{"compound": "amorphous In-Ga-Zn-O (In:Ga:Zn = 2:1:2)", "system": "O atom (bonded to 2 Ga and 1 Zn at 1.88 to 1.99 Å), no defects, quench #1", "method": "HSE06 on r2SCAN geometries", "remark": "such values missed their lab check; a learned potential made the glass", "C_Q(¹⁷O) [MHz]": 4.72}
{"compound": "pair of neutral Zr and Ta atoms in vacuum", "system": "positive sign corresponds to δ+ on Ta, lowest electronic state obtained", "method": "scalar-relativistic r2SCAN", "dipole moment function μ(R) at R = 0.35 Å [D]": -1.45, "dipole moment function μ(R) at R = 0.4 Å [D]": 0.29, "dipole moment function μ(R) at R = 0.45 Å [D]": -1.53, "dipole moment function μ(R) at R = 0.5 Å [D]": -0.44, "dipole moment function μ(R) at R = 0.6 Å [D]": 0.75, "dipole moment function μ(R) at R = 0.7 Å [D]": 0.69}
{"compound": "adsorbate-free Mo (110) facet", "system": "Si atom (in SiH; bonded to H, and to 3 Mo of the surface) of reacted SiH2Cl2 (split into SiH2 (on Mo) and 2 × Cl (on Mo)), adsorbed at a surface density of 0.89 × 10¹⁴ per cm²", "method": "RPBE ΔSCF on r2SCAN+rVV10 geometries", "remark": "not checked against measurements; other products may be lower", "Si 2p3/2 XPS chemical shift vs. Si bonded to 2 H and 2 Cl in SiH2Cl2 vapor with the adsorbate-free surface's work function added [eV]": -5.16}
{"compound": "β-silicon nitride", "system": "sulfur incorporated on the nitrogen sublattice (SN), charge -2, spin 1/2, on the N site with 3 Si at a mean 1.74 Å, about C1 symmetry, nucleus: Si with 3 N at 1.79 to 1.80 Å and 1 S at 2.21 Å, with the most spin", "method": "HSE", "remark": "this charge is never the stable one", "spin density integrated over the atom's Voronoi cell [electrons]": 0.347, "s-orbital spin population in the atom's PAW sphere [electrons]": 0.048, "net p-electron spin within the atom's projector augmented-wave sphere [electrons]": 0.094, "d-orbital spin population in the atom's PAW sphere [electrons]": 0.020}
{"compound": "gas-phase dissociation InMe(OEt) → InMe + OEt", "method": "r2SCAN-D4//ωB97X-D3(BJ)", "remark": "not checked against measurements; a structure keeps a stray imaginary mode", "D_0 [eV]": 1.88}
{"compound": "diamond cubic Si", "space_group": "Fd-3m", "system": "Pb on Si's site, neutral", "method": "HSE06 (partly with r2SCAN force constants) + T-matrix and Boltzmann transport", "remark": "the same calculation in r2SCAN missed its lab check; rough, as it's largely extrapolated to long waves", "phonon thermal conductivity at 300 K and a defect density of 1 × 10²¹ cm⁻³ [W/(m K)]": 17.1}
{"compound": "Ti(N(CH3)2)Cl2 adsorbed on Si-terminated C54-TiSi2(111)", "method": "r2SCAN+rVV10//rev-vdW-DF2", "remark": "the same calculation in rev-vdW-DF2 missed its lab check", "formation energy referenced to solid Ti and gas-phase CH4, NH3, HCl and H2 [eV]": -2.70}
{"compound": "zinc-blende aluminum arsenide", "system": "scandium incorporated on the aluminum sublattice (ScAl)", "method": "r²SCAN", "QTAIM charge of the Sc atom with the defect in the 0 charge state [e]": 1.68}